First-principles data

When Os_Hf in monoclinic HfO2 (charge +1, spin 3/2, about C1 symmetry, nucleus: Hf with 7 O at 2.04 to 2.21 Å, 3.19 Å from the atom with the most spin) is calculated with HSE (remark: hardly checked against measurements for such a metal; the isotropic part lacks core polarization), the ¹⁷⁷Hf isotropic hyperfine parameter a_iso is 10.4 MHz and the ¹⁷⁷Hf anisotropic hyperfine parameter b (A∥ = a + 2b) is 0.70 MHz.